compound; space group; theory; computed widest gap near the Fermi level [eV]; computed gap between filled and empty levels [eV]
BeO2Zn; P3m1, #156; HSEsol; 3.809; 3.809